In2Ga3PAs4 in R3m
functional: PBE+D3
shear modulus (Hill average): 33.78 GPa
Young's modulus (Hill average): 85.38 GPa
elastic constant C11: 110.7 GPa
elastic constant C12: 38.06 GPa
elastic constant C13: 30.90 GPa
elastic constant C33: 121.0 GPa

AlAu$_4$Ga$_3$O$_8$ in P-3m1
functional: DFT (PBEsol)
remark: doubtful
density of states within about 0.4 eV of the Fermi level: 0.058 states/eV per atom

MnVO2S2 in Pm
functional: DFT (PBE)
magnetic moment: 0.58 μB per atom

ordered GaSe$_{0.125}$S$_{0.875}$ in P3m1, at a pressure of 2 GPa
functional: PBE+D3(BJ)
change in volume: -4.983 %

Mg10TlGa in C2, -3% biaxial strain in the (001) plane
functional: DFT (PBE)
density of states within about 0.4 eV of the Fermi level: 0.391 states/eV per atom
mean in-plane stress, positive in tension: -1.580 GPa

Ba$_2$HfO$_4$ in I4/mmm
functional: optB88-vdW
volume: 17.0 Å³ per atom

GeS$_2$Zn in P4mm, in the unit cell of ZnSnS$_2$
functional: DFT (r2SCAN)
remark: doubtful
density of states within about 0.2 eV of the Fermi level: 0.087 states/eV per atom

Al$_2$O$_6$PbZr in R32, in the unit cell of BaAl$_2$ZrO$_6$
functional: DFT (PBEsol)
mean distance to the nearest neighbour: 1.993 Å
mean distance from the Pb site to its 12 nearest neighbours: 2.709 Å